When triclinic Sr4Te3Se5 (P1, no. 1) is calculated with MACE-MPA-0 (machine-learned potential), the modulus of rigidity (Hill average) is 10.56 GPa, the VRH Young's modulus is 28.27 GPa, the Γ-point frequency of the computational cell's topmost phonon branch is 176.8 1/cm, the νH is 0.339, the longitudinal sound speed in the polycrystalline material is 3.015 km/s and the shear sound speed (polycrystalline) is 1.487 km/s.

When monoclinic Mn2CoS2O4 (Cm, no. 8) is calculated with HSE06, the N(E) within ~0.4 eV of EF is 0.111 states/eV per atom, the spin polarization near the Fermi level is 52.23 % and the largest atomic spin magnetic moment is 2.919 Bohr magnetons.

When Er_Sc in thortveitite-type scandium digermanate (1 in every 6 substituted) is calculated with GGA-PBEsol, the cell parameter a is 6.595 Å, the b is 8.694 Å, the length of lattice vector c is 4.895 Å, the mean dopant-site bond length (CN = 6) is 2.302 Å and the volume change per atom is 0.598 %.

When the (100) surface of Ba3SiCl2 (Immm) (11.7 Å film) is calculated with r²SCAN, the average nearest-neighbor distance is 3.154 Å, the film thickness measured between the outermost atomic centers is 9.646 Å and the min. internuclear distance is 3.100 Å.

When a (10-11) slab of CoPt4 (approximately 7 Å thick, {733} in cubic notation, with palladium replacing the outermost platinum) is calculated with HSE06, the N(E) within ~0.2 eV of EF is 0.500 states/eV per atom, the spin polarization near the Fermi level is -45.19 % and the largest atomic spin magnetic moment is 2.469 Bohr magnetons.

When a (100)-oriented surface of tetragonal PtNi3Al4 (I4/mmm, no. 139) (film 8.2 angstroms in thickness) is calculated with r²SCAN, the average nearest-neighbor distance is 2.452 Å, the film thickness measured between the outermost atomic centers is 6.331 Å and the min. internuclear distance is 2.367 Å.

We ran HSE06 on a neutral At vacancy (site 3 of 3) in Li3LaAt6 (C2) (30-atom cell) and found that its calculated maximum bandgap in the neighbourhood of the Fermi energy is 2.662 eV, its calculated energy gap between occupied and unoccupied states is 0.839 eV, its net spin magnetization integrated over the cell is 1 Bohr magnetons and its largest atomic spin magnetic moment is 0.296 Bohr magnetons.

We ran r²SCAN on a (001)-oriented surface of monoclinic TiTaO4 (P2/c, no. 13) (film 10.0 angstroms in thickness) and found that its IP is 3.82 eV.

We ran rVV10 on a neutral C vacancy in V3C2 (R-3c) (40-atom cell) and found that its N(E) within ~0.4 eV of EF is 0.591 states/eV per atom.

We ran GGA-PBEsol on Ba4S3O (P-43m) and found that its formation enthalpy is -2.00 eV atom⁻¹.

We ran r²SCAN on Pt substituting for Fe in D019 Fe3Ga (P63/mmc) (5.56% Pt) and found that its cell parameter a is 5.189 Å, its length of lattice vector c is 4.254 Å, its mean dopant-site bond length (CN = 12) is 2.635 Å and its volume change per atom is 2.098 %.

We ran r²SCAN on monoclinic K4AuCuAsP (Cm, no. 8) and found that its mean interatomic distance between arsenic and its 2 nearest neighbouring atoms is 2.427 Å and its mean interatomic distance between phosphorus and its 2 nearest neighbouring atoms is 2.310 Å.